[LDA] SSeTe2Zr2 (space group P3m1), at 1.5 GPa: lowest zone-center optical phonon frequency (negative if imaginary) = 35.37 cm⁻¹
[DD-RSH-CAM] ordered Rb0.5K0.5Br (space group Fm-3m): calculated Eg (direct) = 7.289 eV
[AFQMC] dipotassium disulfide (KS) (space group Immm): E_coh = 3.031 eV atom⁻¹
[GW (G0W0@HSE06)] Au2BaSeSiTe3 (space group P1), +0.8% uniaxial strain along [100]: calculated Eg = 1.67 eV
[HSE12] STi2 (space group P6_3/mmc), on the lattice of Hf2S (remark: without LO-TO splitting): highest optical phonon frequency at Γ = 221 cm⁻¹
[HSE06] ordered PbSe0.5S1.5 (space group Pm) (remark: doubtful: the cell and its end members may not have kept one structure): mixing enthalpy with respect to Pnnm PbSe2 and Pnnm PbS2 = -0.925 meV per atom
[r2SCAN] Pb5Pt6Sn (space group R32), -2.25% biaxial strain in the (0001) plane: density of states within about 0.4 eV of the Fermi energy = 0.432 states/eV per atom, energy relative to the unstrained structure = 14.68 meV per atom, mean in-plane stress σ∥ (positive = tensile) = -4.808 GPa
[DD-r2SCANH] α-strontium metasilicate (space group C2/c), +2.4% biaxial strain in the (001) plane: calculated Eg (direct) = 8.559 eV